First-principles data

A-type La₂O₃, Ni replacing La, net magnetization 1 μB (q = -2), 0 μB (q = -3); HISS (remark: it has rearranged away from the named sites; a lower electronic state was found; this method missed its lab check); E(2-/3-) - E_VBM: 5.32 eV; E_CBM - E(2-/3-): 0.57 eV
solid Al(CNtBu)(tBu)3, molecular crystal, space group P21/c, 8 formula units per primitive cell; rev-vdW-DF2 (remark: this method missed its lab check on differences between like compounds; this functional's sublimation energies depend on the pseudopotentials); static-lattice sublimation energy: 117.4 kJ/mol; latent heat of sublimation at 298 K, estimated by subtracting 2RT from the static energy: 112.4 kJ/mol; negative of the intermolecular lattice energy: 120.0 kJ/mol; molecular relaxation energy (gas-phase minimum minus isolated molecule at its crystal geometry): -2.7 kJ/mol